Calculated properties

Compound & Space group & Case & Theory & Remark & Result \\
\hline
V3B2 & P4/mbm & +0.8% biaxial strain in the (001) plane & DFT-r2SCAN & - & density of states within about 0.2 eV of the Fermi level 0.366 states/eV per atom; energy relative to the unstrained cell 2.336 meV/atom; mean in-plane stress, positive in tension 4.648 GPa \\
GeN4SiZn2 & I-4 & - & DFT-PBEsol & - & electron effective mass 0.25 m_e \\
WAu5 & Cmmm & - & DFT-PBEsol & - & volume 16.8 Å³/atom \\
GdNiO2 & R-3m & - & MACE-MPA-0 (machine-learned potential) & without LO-TO splitting & highest zone-center phonon 597 cm-1 \\
K6OSe2 & P-3m1 & - & DFT-PBEsol & - & electron effective mass 0.29 m_e \\
AuF6Ni & P3 & - & r2SCAN+rVV10 & - & formation energy -1.50 eV/atom \\
B6InSb7 & R3 & - & HSEsol & - & electron effective mass 0.30 m_e \\
Al2NP & Pmn21 & - & DFT-r2SCAN & - & density 2.811 g/cm³; mean distance to the nearest neighbour 2.016 Å; lattice constant a 3.424 Å; lattice constant b 6.171 Å; lattice constant c 5.534 Å; mean distance from the Al site to its first shell of neighbours 1.979 Å \\
AgSbZn & P63mc & - & DFT-r2SCAN & doubtful & density of states within about 0.2 eV of the Fermi level 0.344 states/eV per atom \\
PdSi4Ti2Zr & Pm & - & DFT-PBEsol & - & density of states within about 0.2 eV of the Fermi level 0.429 states/eV per atom \\
GeNi5Pb & P4/mmm & on the lattice of Pt5PbGe & DFT-PBEsol & - & bulk modulus 32 GPa \\
Ag2ZnAsSeS3 & Cm & Cm order with 50% unlike pairs & DFT-PBEsol & doubtful: the cells may differ in a second way, such as a distortion that only some of them made, so their differences needn't come from the stated change & computed band gap 0.00 eV \\
germanium tetrafluoride & C2/c & +2% biaxial strain in the (010) plane & HSE06+D3 & - & computed smallest direct gap 8.368 eV; energy relative to the unstrained cell -0.508 meV/atom; mean in-plane stress, positive in tension 0.302 GPa \\
sulphur dioxide & P42/mbc & - & HSE06+D3 & - & computed smallest direct gap 6.267 eV \\
Cl & C2/m & - & HSE06+D3(BJ) & - & computed band gap 3.32 eV \\
D019 WCo3 & P63/mmc & +1.6% biaxial strain in the (10-10) plane, other dimensions held & DFT-PBEsol & - & density of states within about 0.2 eV of the Fermi level 0.736 states/eV per atom; spin polarisation near the Fermi level -7.48 %; largest spin moment on one atom 0.366 μB; mean in-plane stress, positive in tension 10.76 GPa \\